Computed values

TM gives Si4As3NO2 (space group P1) a 50th-percentile optical transition energy of 4.762 eV.

DFT (LDA) gives the (11-20) face of KLaS2 (potassium lanthanum sulfide) (space group R-3m) (d_slab = 10.6 Å) an ionization potential (IP) of 4.46 eV.

r²SCAN+rVV10+SOC predicts that the (1 1 0) face of Ta-W-Mo compound TaW5Mo4 (space group P4/mmm) (d_slab = 6.7 Å) has a vacuum work function of 4.90 eV.

DFT (r2SCAN) gives Bi substituting for Sn in Zn2SnSiO6 (space group C2) (1 in 4) a total magnetic moment per cell of 1 μ_B and a maximum local spin moment of 0.203 μ_B.